First-principles data

mBEEF run on PtNi3 (C2/m) finished: net magnetization = 0.7 μ_B/atom [experimental value: Ni0.75Pt0.25 (alloy): saturation moment per atom = 0.44 μB]
DFT-PBEsol run on BaMnFeAs2 (I-4m2), (100) slab, 3.9 Å film finished: net magnetization = 1.1 μ_B/atom
r2SCAN+D3(BJ) run on orthorhombic CuGeO3 (Pmma) finished: net magnetization = 0.2 μ_B/atom
HSE12s run on CePd2Al7In (Cm) finished: net magnetization = 0.1 μ_B/atom
DFT (r2SCAN) run on MoFe2Pt3 (P4/mmm) finished: net magnetization = 1.2 μ_B/atom
DFT (r2SCAN) run on Fe4PtNi3 (R3m), (11-20) surface, 3.8 Å film (remark: doubtful: the cells may differ in a second way, such as a distortion that only some of them made, so their differences needn't come from the stated change) finished: net magnetization = 1.9 μ_B/atom
DFT (r2SCAN) run on ZrVSnSe6 (Cm), sheet, 2 layers finished: net magnetization = 0.1 μ_B/atom
DFT (LDA) run on Co (Fm-3m), (111) surface, 6.0 Å film finished: net magnetization = 1.6 μ_B/atom